We ran MGGAC on a neutral S-on-Se antisite defect in LiTlSSe [I212121] (32 atoms per supercell) and found that its calculated widest gap near the Fermi level is 1.980 eV and its calculated gap between filled and empty levels is 1.980 eV.
When Zn16CS15 [P3m1] is calculated with hybrid DFT (HSE06), the calculated widest gap near the Fermi level is 2.187 eV, the calculated gap between filled and empty levels is 0.000 eV and the largest spin moment on one atom is 0.640 μB.
We ran DFT (LDA) on Al substituting for Cd (site 5 of 5) in Cd5Zn2S7 [P1] (1 in 10) and found that its calculated widest gap near the Fermi level is 1.185 eV and its calculated gap between filled and empty levels is 0.000 eV.
When Au on the Ag site (site 2 of 2) in LiAg2SbSe4 [I-4] (substituted fraction x = 1/8) is calculated with PBEsol0 (remark: doubtful), the calculated widest gap near the Fermi level is 1.617 eV.